Computed values

HfWN2 (space group P-6m2), Nb substituting for W, 25% Nb by rev-vdW-DF2 → density of electronic states g(E) within roughly 0.4 eV on either side of the Fermi level 0.175 states/eV per atom
TiMoAl$_{10}$ (space group No. 149), neutral Al vacancy (V$_{Al}$) (site 3 of 5), 36-atom cell by SCAN (remark: doubtful) → density of electronic states g(E) within roughly 0.4 eV on either side of the Fermi level 0.563 states/eV per atom